At the DFT-r2SCAN level, the ScPdGa(11-20) surface (P-6m2) (d_slab = 8.7 Å) shows a surface energy per unit area of 1.63 J m-2.